DFT results

compound & symmetry & method & result \\
\hline
Ta$_3$W$_2$Mo$_3$ & No. 71 & r2SCAN & DOS at E$_F$ with SOC 0.46 per eV per atom \\
PdPt$_4$Cu$_4$ & No. 139 & r2SCAN & DOS at E$_F$ with SOC 0.61 per eV per atom \\
Rh$_5$SnP & No. 123 & r2SCAN & DOS at E$_F$ with SOC 0.73 per eV per atom \\
ScNiAuZn & No. 216 & r2SCAN & DOS at E$_F$ with SOC 0.50 per eV per atom \\
Ca$_2$RhIrSn$_4$ & No. 38 & r2SCAN & DOS at E$_F$ with SOC 0.35 per eV per atom \\
Rb$_3$CePa$_2$O$_9$ & No. 164 & r2SCAN & DOS at E$_F$ with SOC 0.28 per eV per atom \\
Ti$_3$IrS$_6$ & No. 148 & r2SCAN & DOS at E$_F$ with SOC 0.47 per eV per atom; cohesive energy per atom with spin-orbit coupling (SOC) 5.13 eV atom⁻¹ \\
CrRhTaO$_6$ & No. 102 & r2SCAN+U & DOS at E$_F$ with SOC 0.08 per eV per atom \\
Sc6TeSe3S2 & C2/m & r2SCAN & DOS at E$_F$ with SOC 0.58 per eV per atom \\
TiTaN & No. 62 & r2SCAN & DOS at E$_F$ with SOC 0.28 per eV per atom; cohesive energy per atom with spin-orbit coupling (SOC) 6.90 eV atom⁻¹ \\
Mg$_6$RhAu$_3$ & No. 11 & r2SCAN & DOS at E$_F$ with SOC 0.28 per eV per atom \\
Ni$_3$Pt & No. 139 & r2SCAN & DOS at E$_F$ with SOC 1.26 per eV per atom; cohesive energy per atom with spin-orbit coupling (SOC) 4.80 eV atom⁻¹ \\